DFT results

* Hf2MoSi4V (Pmmm): PW91 (remark: doubtful: it includes the strain energy of another functional's geometry) formation energy from the elements -0.22 eV atom⁻¹
* CGaLi (P63/mmc): DFT-PBE formation energy from the elements 0.22 eV atom⁻¹
* ZrW2N3 (I4/mmm): AM05 (remark: doubtful: it includes the strain energy of another functional's geometry) formation energy from the elements -0.50 eV atom⁻¹
* Ga3InO6 (Cm): DFT-PBE formation energy from the elements -1.68 eV atom⁻¹
* Li2FeO3 (Cmc21): DFT (LDA) (remark: doubtful: it includes the strain energy of another functional's geometry) formation energy from the elements -1.85 eV atom⁻¹
* CdHgTe3Zn (P3m1): DFT-r2SCAN (remark: doubtful: it includes the strain energy of another functional's geometry) formation energy from the elements -0.43 eV atom⁻¹
* Al5As4Sb (R3m): PBE+D3 (remark: doubtful: it includes the strain energy of another functional's geometry) formation energy from the elements -0.45 eV atom⁻¹
* N5Sb4 (I4/m): DFT (LDA) (remark: doubtful: it includes the strain energy of another functional's geometry) formation energy from the elements 0.46 eV atom⁻¹
* NiSb3Sc5 (P63/mcm): DFT (LDA) (remark: doubtful: it includes the strain energy of another functional's geometry) formation energy from the elements -0.85 eV atom⁻¹
* Co3Cr (R-3m): DFT-r2SCAN (remark: doubtful: it includes the strain energy of another functional's geometry) formation energy from the elements 0.19 eV atom⁻¹
* La2AuZn (P4/mmm): DFT-PBEsol formation energy from the elements -0.50 eV atom⁻¹
* Hf2NbO8Zr (Cmmm): MACE-MPA-0 (machine-learned potential) formation energy from the elements -3.36 eV atom⁻¹
* BeCd5S3Se3 (P3m1): MACE-MPA-0 (machine-learned potential) formation energy from the elements -0.62 eV atom⁻¹
* Mn3Na2O10Y2 (I4/mmm): PBE+U formation energy from the elements -2.42 eV atom⁻¹
* Cd3MgO7Zn3 (Cm): DFT-PBE formation energy from the elements -1.40 eV atom⁻¹
* AsBrCdHg (P3m1): DFT (LDA) (remark: doubtful: it includes the strain energy of another functional's geometry) formation energy from the elements -0.28 eV atom⁻¹